Q: What does evGW0@r2SCAN give for Sn$_{4}$Hg$_{2}$Se$_{2}$STe$_{3}$ (Pm)?
A: The calculated band gap is 0.8 eV.

Task: estimate the r2SCAN+rVV10 result for Pt$_{3}$NiO$_{8}$ (R$\bar{3}$m).
Answer: calculated band gap 0.8 eV

Task: estimate the HISS result for Na$_{2}$TaVSe$_{4}$ (11$\bar{2}$0) (P$\bar{6}$m2) (8.6 Å thick layer) (remark: doubtful: the cells may be in different spin or electronic states, so their differences needn't come from the stated change).
Answer: calculated band gap 0.5 eV

Q: What does HSE06 give for ScNiSn (F$\bar{4}$3m)?
A: The calculated band gap is 0.0 eV.

In experiments on Si0.5Ge0.5 (alloy, amorphous), the optical gap is 1.45 eV (film, hydrogenated a-Si,Ge:H, about 50 at.% Ge, glow discharge, Tauc plot).
Q: What does r2SCAN give for SiGe (Fmmm)?
A: The calculated band gap is 0.2 eV.

Task: estimate the HSE06 result for Pd$_{8}$AgTe$_{2}$ (1 0 0) (C2/m) (13.8 Å thick layer).
Answer: calculated band gap 0.0 eV

Task: estimate the HSE06 result for CaAuMgZnGa (C2).
Answer: calculated band gap 0.0 eV

Q: What does LDA give for CaMg$_{5}$Cu$_{2}$ (1 0 0) (Immm) (10.2 Å thick layer)?
A: The calculated band gap is 0.0 eV.

Measurements on TiRh3 (Pm-3m) find a band gap of 0 eV (a metal, no gap).
Q: What does rev-vdW-DF2 give for TiRh$_{3}$ (P6$_{3}$/mmc)?
A: The calculated band gap is 0.0 eV.

Q: What does r2SCAN+SOC give for Pd$_{3}$AuSn$_{6}$ (11$\bar{2}$0) (R$\bar{3}$m) (8.8 Å thick layer)?
A: The calculated band gap is 0.0 eV.

Task: estimate the HSE06 result for Ag$_{3}$Cu$_{7}$ (1 1 0) (Pmmm) (4.0 Å thick layer).
Answer: calculated band gap 0.0 eV

Q: What does r2SCAN+rVV10 give for MgTeMoO$_{6}$ (P2$_{1}$2$_{1}$2)?
A: The calculated band gap is 3.3 eV.

Task: estimate the HSE06 result for the (010) surface of SrAuBiSe3 (P21/m) (12.2 Å film).
Answer: calculated band gap 1.8 eV

Q: What does rev-vdW-DF2 give for InBiSb2Ga2Te9 (Cm)?
A: The calculated band gap is 0.0 eV.

Task: estimate the TM result for Fr$_{2}$TlRhF$_{6}$ (1 1 0) (Fm$\bar{3}$m) (6.5 Å thick layer).
Answer: calculated band gap 2.2 eV

Experiment gives CdO (Fm-3m) an optical gap of 2.29 eV (polycrystal, direct, Burstein-shifted, electron concentration 0.9 to 1.6e20 cm-3, photocurrent quantum yield spectra).
Task: estimate the LDA result for cadmium oxide (0 0 1) (Fm$\bar{3}$m) (16.5 Å thick layer).
Answer: calculated band gap 0.0 eV